First-principles data

Compound  System  Method  Remark  Log10 of the uptake rate on TaN(100) over that on SiO2 (150 °C)  Log10 of the uptake rate on TaN(100) over that on SiO2 (250 °C)  Log10 of the uptake rate on TaN(100) over that on SiO2 (350 °C)
bare cubic TaN(100), distorted versus amorphous SiO2 with 4.1 OH per nm²  initial uptake of trichloro(cyclopentadienyl)hafnium with no inhibitor, precursor at 10 Pa  transition-state theory on optB88-vdW//r2SCAN+rVV10 (no better than guessing on published processes)  r2SCAN+rVV10 missed its lab check on sticking probabilities; first steps on ideal surfaces, not a film's selectivity; one patch of a glass that a learned potential made; the slab has a lower form; this approach missed its lab check on selectivity; uptake on SiO2 may be too low; uptake on TaN(100) may be too high  0.2  1.0  1.8